InGaAlN3 (space group Imm2), neutral Va_In defect, simulation box of 30 atoms
functional: GGA-PBEsol
net μ_spin per cell: 3 Bohr magnetons
maximum spin magnetic moment on a single atom: 0.462 Bohr magnetons

Hf3ZrS8 (space group P-3m1), Ta_Hf defect (site 1 of 2), sublattice concentration 1/9
functional: r2SCAN+rVV10
remark: doubtful: the moment doesn't fit the electron count, so bands are partly filled on this k-mesh
net μ_spin per cell: 0.625 Bohr magnetons
maximum spin magnetic moment on a single atom: 0.208 Bohr magnetons

rhombohedral BiAlO3 (space group R3c), neutral Al vacancy, 40-atom cell
functional: GGA-PBEsol
remark: doubtful
net μ_spin per cell: 0.404 Bohr magnetons
maximum spin magnetic moment on a single atom: 0.021 Bohr magnetons

Ga3AlN4 (space group P-43m), Pb substituting for Al, 1 in 4
functional: r²SCAN
remark: doubtful: two programs disagree under PBEsol
net μ_spin per cell: 0.968 Bohr magnetons

GeSi2O6 (space group C2), Ga_Ge defect, sublattice concentration 1/4
functional: GGA-PBEsol
net μ_spin per cell: 1 Bohr magnetons
maximum spin magnetic moment on a single atom: 0.115 Bohr magnetons

paraelectric SbSI (space group Pnma), Si_Sb defect, sublattice concentration 1/8
functional: r2SCAN+D3(BJ)
net μ_spin per cell: 0.998 Bohr magnetons
maximum spin magnetic moment on a single atom: 0.265 Bohr magnetons

GaAlB4N6 (space group Cm), neutral N vacancy (site 4 of 6), 36-atom cell
functional: r²SCAN
net μ_spin per cell: 1 Bohr magnetons
maximum spin magnetic moment on a single atom: 0.119 Bohr magnetons

MgPbO2 (space group P4/nmm), neutral Va_Pb defect, simulation box of 32 atoms
functional: GGA-PBEsol
remark: doubtful: the moment doesn't fit the electron count, so bands are partly filled on this k-mesh
net μ_spin per cell: 1.037 Bohr magnetons
maximum spin magnetic moment on a single atom: 0.080 Bohr magnetons

CsGaS2-mC16, neutral Va_Ga defect, simulation box of 32 atoms
functional: HSE06@PBE
remark: doubtful
net μ_spin per cell: 0.999 Bohr magnetons

MgCdSe2 (space group I-42d), neutral Mg vacancy, 32-atom cell
functional: GGA-PBE
remark: doubtful
net μ_spin per cell: 0.482 Bohr magnetons
maximum spin magnetic moment on a single atom: 0.036 Bohr magnetons

Mg2Zn4Se3Te3 (space group P3m1), neutral Va_Mg defect (next to 3 Se and 1 Te), simulation box of 36 atoms
functional: GGA-PBEsol
remark: doubtful: the moment doesn't fit the electron count, so bands are partly filled on this k-mesh
net μ_spin per cell: 0.691 Bohr magnetons
maximum spin magnetic moment on a single atom: 0.085 Bohr magnetons

AlN (space group F-43m), neutral H interstitial, 54-atom cell
functional: PBE+D3(BJ)
remark: doubtful
net μ_spin per cell: 0.000 Bohr magnetons
maximum spin magnetic moment on a single atom: 0.000 Bohr magnetons

In2Al3Sb5 (space group P1), neutral Va_Al defect (site 3 of 3), simulation box of 30 atoms
functional: DFT-LDA
remark: doubtful
net μ_spin per cell: 0.000 Bohr magnetons
maximum spin magnetic moment on a single atom: 0.000 Bohr magnetons

Na6MgO4 (space group P63mc), neutral Va_Mg defect, simulation box of 44 atoms
functional: GGA-PBE
net μ_spin per cell: 2 Bohr magnetons
maximum spin magnetic moment on a single atom: 0.504 Bohr magnetons

InGa3P3As (space group P3m1), neutral Va_As defect, simulation box of 32 atoms
functional: MS2
remark: doubtful
net μ_spin per cell: 0.071 Bohr magnetons
maximum spin magnetic moment on a single atom: 0.007 Bohr magnetons

Ba2SrHf3O9 (space group Cmmm), Cl_O defect (site 4 of 4), sublattice concentration 1/18
functional: optB88-vdW
remark: doubtful
net μ_spin per cell: 0.001 Bohr magnetons
maximum spin magnetic moment on a single atom: 0.000 Bohr magnetons

hexagonal ZnTiO3, Sb_Ti defect, sublattice concentration 1/8
functional: revPBE
net μ_spin per cell: 1 Bohr magnetons
maximum spin magnetic moment on a single atom: 0.191 Bohr magnetons

Ta3VO10 (space group Pm), N_O defect (site 2 of 10), 5% N-doped
functional: r²SCAN
net μ_spin per cell: 1 Bohr magnetons

Ga5AlN6 (space group P31m), neutral Va_N defect (site 1 of 3), simulation box of 36 atoms
functional: PBE+D3(BJ)
remark: doubtful: the moment doesn't fit the electron count, so bands are partly filled on this k-mesh
net μ_spin per cell: 0.555 Bohr magnetons
maximum spin magnetic moment on a single atom: 0.045 Bohr magnetons

alpha-Si3N4 (space group P31c), Se substituting for N (site 1 of 4), 1 in 16
functional: GGA-PBE
net μ_spin per cell: 1 Bohr magnetons
maximum spin magnetic moment on a single atom: 0.181 Bohr magnetons

Ge5SiN8 (space group I-4), neutral Va_Ge defect (site 1 of 2), simulation box of 28 atoms
functional: GGA-PBEsol
net μ_spin per cell: 4 Bohr magnetons

4H-SiC (space group P63mc), neutral C vacancy (site 2 of 2), 72-atom cell
functional: r²SCAN
net μ_spin per cell: 2 Bohr magnetons
maximum spin magnetic moment on a single atom: 0.100 Bohr magnetons

TiBr3, Ru_Ti defect in a sheet, sublattice concentration 1/8
functional: HSEsol
net μ_spin per cell: 6 Bohr magnetons
maximum spin magnetic moment on a single atom: 0.848 Bohr magnetons

orthorhombic CaCl2 (space group Pnnm), S substituting for Cl, 12.5% S
functional: GGA-PBEsol
net μ_spin per cell: 1 Bohr magnetons
maximum spin magnetic moment on a single atom: 0.490 Bohr magnetons